| crystal | symmetry | case | functional | result |
|---|---|---|---|---|
| YNiB₂ | Amm2 | under 4 GPa pressure | DFT-HSE06 | wavenumber of the lowest-lying optical phonon at the Brillouin zone centre (negative if imaginary) 148.9 1/cm |
| K2ThI2Br4 | C2/m | - | PET-OMat-S+D3(BJ) (machine-learned potential) | formation energy from the elements -1.90 eV/atom |